First-principles data

We ran PBEsol on r2SCAN+rVV10 geometries on anatase TiO2 (101) (bulk I41/amd, free-standing slab, 6 cation layers) (2×1 cell, bare, doped with 1 Al for Ti and 1 interstitial H per 39 Å² cell, dopants in the second cation layer) (remark: the same calculation in r2SCAN+rVV10 missed its lab check) and found that its segregation energy from the film's middle (negative if favorable) is -0.100 eV per Al. We ran PBEsol on r2SCAN+rVV10 geometries on a freestanding (001)-oriented ZrO2 thin film 6 cation layers thick, cut from the ferroelectric orthorhombic Pca2_1 phase (polar axis c, 1×2 cell, with 2 × (OH⁻ added on the positive face and H⁺ added on the negative face), doped with 1 Al for Zr and 1 F for O per 53 Å² cell, dopants in the outermost cation layer at the polarization's negative face) (remark: the same calculation in r2SCAN+rVV10 missed its lab check; includes a rearrangement of a face with the dopants in the middle) and found that its segregation energy from the film's middle (negative if favorable) is -1.059 eV per Al.